{"compound": "Co₃RuSi₄", "space_group": "R3", "system": "-1% biaxial strain in the (0001) plane", "method": "r2SCAN+rVV10", "N(E) within ~0.2 eV of EF [states/eV per atom]": 0.361, "spin polarization ratio near the Fermi energy [%]": -53.06, "highest spin moment of any atom [μB]": 0.455}
{"compound": "Ni₄PdPtMn₂", "space_group": "Pmmm", "method": "r2SCAN", "N(E) within ~0.2 eV of EF [states/eV per atom]": 0.502, "spin polarization ratio near the Fermi energy [%]": -22.98, "highest spin moment of any atom [μB]": 3.747}
{"compound": "NiPtCoFe", "space_group": "Pmmm", "system": "+0.75% biaxial strain in the (001) plane", "method": "WC", "N(E) within ~0.2 eV of EF [states/eV per atom]": 0.734, "average band velocity magnitude at EF [10⁵ m/s]": 3.386, "spin polarization ratio near the Fermi energy [%]": -53.21, "highest spin moment of any atom [μB]": 2.941}
{"compound": "ReVNb₂", "space_group": "P2/m", "method": "PBEsol", "N(E) within ~0.2 eV of EF [states/eV per atom]": 0.748, "average band velocity magnitude at EF [10⁵ m/s]": 5.109}
{"compound": "AlCNi₃", "space_group": "Pm-3m", "system": "-1.5% biaxial strain in the (001) plane", "method": "PBE", "N(E) within ~0.2 eV of EF [states/eV per atom]": 0.418, "strain energy per atom [meV/atom]": 6.925, "half-trace of the in-plane stress tensor (compression negative) [GPa]": -6.819}
{"compound": "PtCoHfSi₂", "space_group": "Cmme", "system": "on the lattice of HfCoNiSi2", "method": "LDA", "N(E) within ~0.2 eV of EF [states/eV per atom]": 0.454}
{"compound": "CrSb (chromium antimonide)", "space_group": "P6₃/mmc", "system": "on the lattice of CrAs", "method": "LDA", "N(E) within ~0.2 eV of EF [states/eV per atom]": 0.733, "spin polarization ratio near the Fermi energy [%]": 6.77, "highest spin moment of any atom [μB]": 1.829, "observed": "unstrained CrSb (B8_1 (NiAs type), P63/mmc): ordered moment 2.7 μB (for Cr, given as 2S, below Neel point, neutron diffraction)"}
{"compound": "Ni₃Pd", "space_group": "Cmmm", "method": "WC", "N(E) within ~0.2 eV of EF [states/eV per atom]": 1.645, "spin polarization ratio near the Fermi energy [%]": -78.56, "highest spin moment of any atom [μB]": 0.743}